Within HSE06, Cu on Zn's site next to a vacancy of Zn in wurtzite ZnO (space group P63mc) (charge +1, spin 2, about C1 symmetry, nucleus: Zn with 4 O at 1.94 to 2.01 Å, 4.55 Å from the atom with the most spin) (remark: the ground state is unsure; sensitive to the k-mesh) is found to have a quadrupole coupling constant of ⁶⁷Zn of 17.2 MHz, a η_Q of 0.33, a Voronoi atomic spin population ρ of 0.006 electrons, a local s-channel spin population (PAW-sphere projection) of -0.005 electrons, a p-projected spin magnetization within the atom's PAW sphere of -0.006 electrons and a d-orbital spin population in the atom's PAW sphere of 0.017 electrons.
Within HSE06, Zn on In's site in InGaZnO4 (space group P2/m) (Ga and Zn ordered in rows, charge +1, spin 1, on the In site with 6 O at a mean 2.19 Å, about Cs symmetry, nucleus: Zn with 6 O at 2.05 to 2.24 Å, part of the defect, 2.09 Å from the atom with the most spin) is found to have a quadrupole coupling constant of ⁶⁷Zn of 12.8 MHz, a η_Q of 0.79, a Voronoi atomic spin population ρ of 0.028 electrons, a local s-channel spin population (PAW-sphere projection) of -0.023 electrons, a p-projected spin magnetization within the atom's PAW sphere of -0.012 electrons and a d-orbital spin population in the atom's PAW sphere of 0.064 electrons.